DFT results

r²SCAN gives Ni$_6$Ca$_2$P$_3$ (space group P-62m) a density of 5.67 g/cm³, an energy above competing phases of 53 meV/atom, a cohesive energy of 4.54 eV/atom and a states at Fermi level of 0.40 per eV per atom.
r²SCAN gives Y$_5$Si$_4$ (space group Pnma) a volume of 23.6 Å³/atom.